First-principles data

r²SCAN gives a Co-for-Ru substitution in RuRh₂Pd (space group P4/mmm) (substituted fraction x = 1/8) (remark: doubtful) a total magnetic moment per cell of 3.038 μ_B. LDA+U gives a neutral interstitial Ar atom in CaMnF₆ (space group P312) (cell size N_atoms = 24) a total magnetic moment per cell of 9 μ_B and a maximum atom-resolved spin moment of 2.875 μ_B.